{"formula": "Ra4CuAsS3", "sg": "P-3m1", "case": "neutral S vacancy, S-rich", "xc": "DFT-r2SCAN", "energy of formation [eV]": 4.8}
{"formula": "magnesium aluminum oxide", "sg": "R3m", "case": "N substituting for O", "xc": "r2SCAN, against HSE06's band edges", "donor depth below E_c [eV]": 5.77, "acceptor level above the VBM [eV]": 2.08, "depth of the deepest nitrogen defect level [eV]": 2.08}
{"formula": "TlGa12As13", "sg": "R3", "xc": "r2SCAN, of the electrons alone, at long wavelengths", "refractive index": 3.528, "n_max − n_min": 0.004}
{"formula": "CaLa2Pt3As3", "sg": "R-3c", "xc": "DFT-r2SCAN", "magnetization M [μ_B/atom]": 0.0}
{"formula": "NbPS", "sg": "Immm", "case": "(011) surface", "xc": "r2SCAN+rVV10", "work function [eV]": 5.3}
{"formula": "BaPbSnTeSe2", "sg": "P3m1", "xc": "r2SCAN+rVV10", "shear modulus G [GPa]": 24, "Young's modulus (Y) [GPa]": 62}
{"formula": "Ta3B4", "sg": "Immm", "case": "(114) slab", "xc": "DFT-r2SCAN", "surface energy per unit area [J/m²]": 3.1}
{"formula": "RhIr3Si2", "sg": "P-4m2", "case": "(113) surface", "xc": "DFT-r2SCAN", "work function [eV]": 5.1}
{"formula": "rubidium metatitanate", "sg": "C2/c", "xc": "DFT-r2SCAN", "shear modulus G [GPa]": 7, "Young's modulus (Y) [GPa]": 19}
{"formula": "Sr6Mn2TiGe3O18", "sg": "Cmmm", "xc": "DFT-r2SCAN", "calculated band gap E_g [eV]": 1.3}
{"formula": "Tc3Co", "sg": "Pmm2", "case": "(101) surface", "xc": "DFT-r2SCAN", "surface energy per unit area [J/m²]": 2.7}
{"formula": "Nb2MoReAu2", "sg": "P4mm", "xc": "DFT-r2SCAN", "mean atomic volume [Å3/atom]": 17}
{"formula": "Ba4GeO3", "sg": "Cmcm", "xc": "DFT-r2SCAN", "magnetization M [μ_B/atom]": 0.0}
{"formula": "Cr2Ta2O11", "sg": "R-3m", "xc": "r2SCAN+rVV10", "mean atomic volume [Å3/atom]": 14}
{"formula": "Cs2MgSi4Te8", "sg": "I-42m", "xc": "DFT-r2SCAN", "bulk elastic modulus [GPa]": 10}
{"formula": "sodium molybdate", "sg": "Pnma", "case": "(010) slab", "xc": "DFT-r2SCAN", "ionisation energy [eV]": 6.3}
{"formula": "Cd6ZnSb2Te4", "sg": "C2/c", "case": "(110) slab", "xc": "r2SCAN+rVV10", "remark": "perhaps lowered by a distortion", "surface energy per unit area [J/m²]": 0.4}
{"formula": "Hf3ZrC4", "sg": "Pm-3m", "xc": "DFT-PBEsol", "bulk elastic modulus [GPa]": 246}
{"formula": "MgZnO2", "sg": "P3m1", "xc": "DFT-r2SCAN", "mean atomic volume [Å3/atom]": 12}
{"formula": "Sc2TiWN4", "sg": "Pmmn", "xc": "DFT-r2SCAN", "enthalpy of formation [eV atom⁻¹]": -1.7}
{"formula": "Mg2ZnF6", "sg": "P4_2/mnm", "case": "(210) slab", "xc": "DFT-r2SCAN", "surface energy per unit area [J/m²]": 0.8}
{"formula": "Sc2Hf5Nb3C10", "sg": "C2/m", "xc": "DFT-r2SCAN", "mean atomic volume [Å3/atom]": 12}
{"formula": "Sc7Ta2N7", "sg": "P4/nmm", "xc": "DFT-r2SCAN", "enthalpy of formation [eV atom⁻¹]": -1.9}
{"formula": "NaZr2CS2", "sg": "P-3m1", "xc": "DFT-r2SCAN", "mean atomic volume [Å3/atom]": 17}